DFT results

We ran harmonic transition-state theory on RPBE//rev-vdW-DF2 on the reaction Ru(C2H5)Cp(CO)2* → Ru(C2H5)(CO)2* + (Cp)* on Ru(0001) precovered with 3.1 C2H5 per nm² (1.59 nm² cell) (remark: the barrier may be too high, as the path starts above the reactants' lowest state; the path may rise further; any barrier to entering the layer is left out; only an estimate, as no saddle converged; may be too fast, as any rise to the separated fragments isn't counted) and found that its log10 of the reaction probability per collision from the gas (300 °C, if the layer doesn't block it) is -15.9.
When Ir(acac)3(ads) → Ir(CH3C(O)CC(CH3)O)(acac)2(ads) + H(ads) on O-precovered Ir(211) (5.5 O/nm²) (1.82 nm² cell, acac: acetylacetonate) is calculated with harmonic transition-state theory on RPBE//rev-vdW-DF2 (remark: the layer rearranges into a higher form than its reference, and a lower one may exist; the search may have missed a lower arrangement of the layer; any barrier to entering the layer is left out; may be too fast, as any rise to the separated fragments isn't counted), the log10 of the reaction probability per collision from the gas (300 °C, if the layer doesn't block it) is -29.9.
We ran harmonic transition-state theory on rev-vdW-DF2 on the dissociation of adsorbed N2H4 into adsorbed NH2NH and H on Br-precovered Mo(321) (6.3 Br atoms per nm²) (periodic surface cell of 1.11 square nanometres) (remark: this method missed its lab check on clean surfaces' barriers; the barrier may be too high, as the path starts above the reactants' lowest state; any barrier to entering the layer is left out) and found that its log10 of the reaction probability per collision from the gas (300 °C, if the layer doesn't block it) is 0.0.
When the reaction Ni(iPr-dad)2* → Ni(CH3CH(CH3)NCHCHNC(CH3)CH3)(iPr-dad)* + H* on Al/Ni-terminated NiAl(110) precovered with 1.8 CH3CH(CH2)CH3 per nm² (1.64 nm² cell, iPr-dad: 1,4-diisopropyl-1,4-diazabutadiene) is calculated with harmonic transition-state theory on optB88-vdW//rev-vdW-DF2 (remark: the same calculation in rev-vdW-DF2 missed its lab check on clean surfaces' barriers; any barrier to entering the layer is left out; may be too fast, as any rise to the separated fragments isn't counted), the log10 of the reaction probability per collision from the gas (300 °C, if the layer doesn't block it) is 0.0.
We ran harmonic transition-state theory on optB88-vdW//rev-vdW-DF2 on the reaction SiH3Cl* → SiH2Cl* + H* on Si-terminated PtSi(011) (axes b < a < c) precovered with 4.4 PF3 per nm² (periodic surface cell of 1.58 square nanometres) (remark: the same calculation in rev-vdW-DF2 missed its lab check on clean surfaces' barriers; the layer has a lower arrangement that the search missed; counts from the reactant's rearranged layer; the search may have missed a lower arrangement of the layer; any barrier to entering the layer is left out) and found that its log10 of the reaction probability per collision from the gas (300 °C, if the layer doesn't block it) is -1.8.
We ran harmonic transition-state theory on RPBE//rev-vdW-DF2 on TaCl5* → TaCl4* + Cl* on H-precovered, Si-terminated TaSi2(10-12) (13.8 H/nm²) (periodic surface cell of 1.53 square nanometres) (remark: the surface itself rearranges; any barrier to entering the layer is left out; may be too fast, as any rise to the separated fragments isn't counted) and found that its log10 of the reaction probability per collision from the gas (300 °C, if the layer doesn't block it) is -16.7.
We ran harmonic transition-state theory on rev-vdW-DF2 on SiH2Cl2* → SiH2Cl* + Cl* on I-precovered, Si-terminated Mo3Si(110) (5.9 I/nm²) (periodic surface cell of 1.35 square nanometres) (remark: this method missed its lab check on clean surfaces' barriers; the saddle has no imaginary mode on a rigid slab; the layer rearranges into a higher form than its reference, and a lower one may exist; any barrier to entering the layer is left out; DFT didn't follow the whole path) and found that its log10 of the reaction probability per collision from the gas (300 °C, if the layer doesn't block it) is -18.8.
We ran harmonic transition-state theory on r2SCAN+rVV10//rev-vdW-DF2 on the reaction NiCp(NO)* → Ni(Cp)* + NO* on Ni/Si-terminated NiSi(111) precovered with 5.2 CH3 per nm² (periodic surface cell of 1.16 square nanometres) (remark: the same calculation in rev-vdW-DF2 missed its lab check on clean surfaces' barriers; the layer rearranges into a higher form than its reference, and a lower one may exist; may be too fast, as any rise to the separated fragments isn't counted) and found that its log10 of the reaction probability per collision from the gas (300 °C, if the layer doesn't block it) is 0.0.
We ran harmonic transition-state theory on RPBE//rev-vdW-DF2 on the reaction Rh(EtCp)(cod)* → Rh(cod)* + (EtCp)* on Rh(211) precovered with 7.9 O per nm² (1.78 nm² cell, cod: 1,5-cyclooctadiene) (remark: any barrier to entering the layer is left out; may be too fast, as any rise to the separated fragments isn't counted) and found that its log10 of the reaction probability per collision from the gas (300 °C, if the layer doesn't block it) is -20.5.
We ran harmonic transition-state theory on optB88-vdW//rev-vdW-DF2 on the reaction SiCl4* → SiCl3* + Cl* on Si-terminated NiSi2(111) precovered with 1.7 PF3 per nm² (1.15 nm² cell) (remark: the same calculation in rev-vdW-DF2 missed its lab check on clean surfaces' barriers; any barrier to entering the layer is left out; only an estimate, as no saddle converged; may be too fast, as any rise to the separated fragments isn't counted) and found that its log10 of the reaction probability per collision from the gas (300 °C, if the layer doesn't block it) is -2.3.
We ran harmonic transition-state theory on RPBE//rev-vdW-DF2 on the reaction Ti(C6H6)2* → Ti(cyclo[CCHCHCHCHCH])(C6H6)* + H* on Si-terminated C54-TiSi2(111) precovered with 8.8 Cl per nm² (periodic surface cell of 1.82 square nanometres) (remark: the layer has a lower arrangement that the search missed; the barrier may be far too high, as the path may not begin at the reactant's lowest pose; the surface itself rearranges; the layer rearranges into a higher form than its reference, and a lower one may exist; may include a further rebuilding of the surface; any barrier to entering the layer is left out; only an estimate, as no saddle converged; may be too fast, as any rise to the separated fragments isn't counted) and found that its log10 of the reaction probability per collision from the gas (300 °C, if the layer doesn't block it) is -20.0.
We ran harmonic transition-state theory on r2SCAN+rVV10//rev-vdW-DF2 on TiCl4* → TiCl3* + Cl* on H-precovered, Al-terminated Al3Ti(110) (17.1 H/nm²) (periodic surface cell of 1.4 square nanometres) (remark: the same calculation in rev-vdW-DF2 missed its lab check on clean surfaces' barriers; the search may have missed a lower arrangement of the layer; may be too fast, as any rise to the separated fragments isn't counted) and found that its log10 of the reaction probability per collision from the gas (300 °C, if the layer doesn't block it) is 0.0.
We ran harmonic transition-state theory on optB88-vdW//rev-vdW-DF2 on the reaction MoO2Cl2* → MoOCl2* + O* on Si-terminated tetragonal MoSi2(112) precovered with 4.0 N(CH3)2 per nm² (1.24 nm² cell) (remark: the same calculation in rev-vdW-DF2 missed its lab check on clean surfaces' barriers; the surface itself rearranges; any barrier to entering the layer is left out; may be too fast, as any rise to the separated fragments isn't counted) and found that its log10 of the reaction probability per collision from the gas (300 °C, if the layer doesn't block it) is 0.0.
When the surface reaction WOCl4_ad → WOCl3_ad + Cl_ad on Si-terminated WSi2(112) (tetragonal phase) in the presence of 12.1 coadsorbed O per nm² (periodic surface cell of 1.24 square nanometres) is calculated with harmonic transition-state theory on r2SCAN+rVV10//rev-vdW-DF2 (remark: the same calculation in rev-vdW-DF2 missed its lab check on clean surfaces' barriers; the barrier may be far too high, as the path may not begin at the reactant's lowest pose; the surface itself rearranges; the layer rearranges into a higher form than its reference, and a lower one may exist; may include a further rebuilding of the surface; a lower path, on which other bonds change too, may exist), the log10 of the reaction probability per collision from the gas (300 °C, if the layer doesn't block it) is -2.9.
We ran harmonic transition-state theory on RPBE//rev-vdW-DF2 on dissociation of adsorbed AlI3 into AlI2* and I* on the Al/Ir-terminated (110) surface of IrAl at an I precoverage of 4.9 nm⁻² (periodic surface cell of 1.02 square nanometres) (remark: any barrier to entering the layer is left out; may be too fast, as any rise to the separated fragments isn't counted) and found that its log10 of the reaction probability per collision from the gas (300 °C, if the layer doesn't block it) is -19.7.
When the reaction AlH3(N(CH3)3)* → AlH2(N(CH3)3)* + H* on Al/Rh-terminated RhAl(110) precovered with 11.9 F per nm² (periodic surface cell of 1.01 square nanometres) is calculated with harmonic transition-state theory on rev-vdW-DF2 (remark: this method missed its lab check on clean surfaces' barriers; the layer has a lower arrangement that the search missed; the saddle has no imaginary mode on a rigid slab; the surface itself rearranges; counts from the reactant's rearranged layer; may include a further rebuilding of the surface; any barrier to entering the layer is left out; the saddle is mainly another motion than the bond's breaking; may be too fast, as any rise to the separated fragments isn't counted), the log10 of the reaction probability per collision from the gas (300 °C, if the layer doesn't block it) is 0.0.